[DFT (r2SCAN)] Au2Ga2Y (I4/mmm, no. 139): optical reflectivity R at 450 nm = 55 %, optical reflectivity R at 550 nm = 55 %, optical reflectivity R at 633 nm = 51 %, optical reflectivity R at 650 nm = 52 %
[DFT (r2SCAN)] Ca2In2NSr2 (I4_1/amd, no. 141): optical reflectivity R at 450 nm = 42 %, optical reflectivity R at 550 nm = 48 %, optical reflectivity R at 633 nm = 54 %, optical reflectivity R at 650 nm = 54 %
[DFT (r2SCAN)] Cu3Pd2Pt2 (C2/m, no. 12): optical reflectivity R at 450 nm = 61 %, optical reflectivity R at 550 nm = 66 %, optical reflectivity R at 633 nm = 69 %, optical reflectivity R at 650 nm = 69 %
[DFT (r2SCAN)] Co3Fe5 (P4/mmm, no. 123): optical reflectivity R at 450 nm = 50 %, optical reflectivity R at 550 nm = 51 %, optical reflectivity R at 633 nm = 54 %, optical reflectivity R at 650 nm = 54 %
[DFT (r2SCAN)] Ir2Mo2Ni5 (P-1, no. 2): optical reflectivity R at 450 nm = 67 %, optical reflectivity R at 550 nm = 65 %, optical reflectivity R at 633 nm = 65 %, optical reflectivity R at 650 nm = 65 %
[DFT (r2SCAN)] PdPt3Si2 (Pmc2_1, no. 26): optical reflectivity R at 450 nm = 49 %, optical reflectivity R at 550 nm = 54 %, optical reflectivity R at 633 nm = 57 %, optical reflectivity R at 650 nm = 57 %
[DFT (r2SCAN)] Al6BaSr2 (P6/mmm, no. 191): optical reflectivity R at 450 nm = 50 %, optical reflectivity R at 550 nm = 31 %, optical reflectivity R at 633 nm = 37 %, optical reflectivity R at 650 nm = 42 %
[DFT (r2SCAN)] As4Ba3Pd4 (C2/m, no. 12): optical reflectivity R at 450 nm = 29 %, optical reflectivity R at 550 nm = 37 %, optical reflectivity R at 633 nm = 40 %, optical reflectivity R at 650 nm = 40 %
[DFT (r2SCAN)] LaTiPd6 (P4/mmm): optical reflectivity R at 450 nm = 54 %, optical reflectivity R at 550 nm = 52 %, optical reflectivity R at 633 nm = 61 %, optical reflectivity R at 650 nm = 60 %
[r2SCAN+rVV10] GaI5Y4 (C2/m, no. 12): optical reflectivity R at 450 nm = 21 %, optical reflectivity R at 550 nm = 22 %, optical reflectivity R at 633 nm = 27 %, optical reflectivity R at 650 nm = 28 %
[r2SCAN+rVV10] La4NSb2 (I4/mmm, no. 139): optical reflectivity R at 450 nm = 31 %, optical reflectivity R at 550 nm = 32 %, optical reflectivity R at 633 nm = 31 %, optical reflectivity R at 650 nm = 29 %
[DFT (r2SCAN)] BaP12Ru4 (Im-3, no. 204): optical reflectivity R at 450 nm = 43 %, optical reflectivity R at 550 nm = 39 %, optical reflectivity R at 633 nm = 34 %, optical reflectivity R at 650 nm = 33 %